1. GaCuSr [P6_3/mmc, hexagonal]: DFT (PBEsol) density of states within about 0.2 eV of the Fermi level 0.785 states/eV per atom, Drude plasma energy (mean over directions) 5.575 eV, Drude plasma energy (in the basal plane) 5.900 eV, Drude plasma energy (along c) 4.862 eV, resistivity times mean free path, ρλ (mean over directions) 10.22 10⁻¹⁶ Ω m², resistivity times mean free path, ρλ (in the basal plane) 9.608 10⁻¹⁶ Ω m²
2. GaRh2Mn [Fm-3m, cubic], uniaxial [001] strain of +1.5%, laterally clamped: LDA+SOC density of states within about 0.2 eV of the Fermi level 0.636 states/eV per atom, largest spin moment on one atom 3.308 μB, largest orbital moment on one atom, in size 0.038 μB
3. Nb6IrSn [Pm-3]: OFR2 density of states within about 0.2 eV of the Fermi level 1.124 states/eV per atom
4. Mg2Cu [P63/mmc], on the lattice of Mg2Pd: r²SCAN+rVV10 density of states within about 0.2 eV of the Fermi level 0.283 states/eV per atom